According to derived from AMSET without the carriers' screening of phonons (r²SCAN's bands fitted to HSE06's, with spin-orbit coupling), and from the phonons' Boltzmann equation (r²SCAN+rVV10), MgCdSn2P4 (space group I-4) has a peak figure of merit with holes at 600 K for the lattice scaled from 300 K of 0.264.
At the derived from AMSET without the carriers' screening of phonons (r²SCAN's bands fitted to HSE06's, with spin-orbit coupling), and from the phonons' Boltzmann equation (r²SCAN) level, chalcopyrite MgGeAs2 shows a peak figure of merit with holes at 600 K for the lattice scaled from 300 K of 0.161.